{"formula": "La2PbSi2", "sg": "Cmmm", "xc": "r²SCAN+rVV10", "density [g/cm³]": 6.94, "energy above competing phases [meV/atom]": -23, "cohesive energy [eV/atom]": 5.03, "states at Fermi level [per eV per atom]": 0.48}